When As2CsLi4Rb (Pmm2, #25) is calculated with r2SCAN+rVV10 shifted to the HSE06 gap, the refractive index at 589 nm (along a) is 2.60, the refractive index at 589 nm (along b) is 2.85 and the refractive index at 589 nm (along c) is 3.00.
We ran r2SCAN+rVV10 shifted to the HSE06 gap on C19H16ClNO3 (P21, #4) and found that its refractive index at 589 nm (at 37° from c) is 1.78, its refractive index at 589 nm (at 13° from a) is 1.92 and its refractive index at 589 nm (along b) is 1.99.
We ran r2SCAN+U shifted to the HSE06 gap on Ca5Mn4O9 (Cm, #8) and found that its refractive index at 589 nm (at 25° from a) is 1.96, its refractive index at 589 nm (at 60° from c) is 1.97 and its refractive index at 589 nm (at 6° from b) is 1.97.
When C13H10CdCl2N6 (P-1, #2) is calculated with r2SCAN+rVV10 shifted to the HSE06 gap, the refractive index at 589 nm (at 49° from c) is 1.59, the refractive index at 589 nm (at 32° from b) is 2.01 and the refractive index at 589 nm (at 47° from c) is 2.05.
We ran r2SCAN+rVV10 shifted to the HSE06 gap on CoK5O2Se (P4/mmm, #123) and found that its refractive index at 589 nm (across c) is 2.01 and its refractive index at 589 nm (along c) is 1.80.
We ran r2SCAN+U+rVV10 shifted to the HSE06 gap on CrSO4·5H2O (P-1) and found that its refractive index at 589 nm (at 15° from c) is 1.53, its refractive index at 589 nm (at 21° from b) is 1.55 and its refractive index at 589 nm (at 29° from a) is 1.55.
When Lu2CCl2 (R-3m) is calculated with r2SCAN+rVV10 shifted to the HSE06 gap, the refractive index at 589 nm (across c) is 2.95 and the refractive index at 589 nm (along c) is 2.55.
When C3H10N2O2 (Pna21, #33) is calculated with r2SCAN+rVV10 shifted to the HSE06 gap, the refractive index at 589 nm (along a) is 1.55, the refractive index at 589 nm (along b) is 1.47 and the refractive index at 589 nm (along c) is 1.57.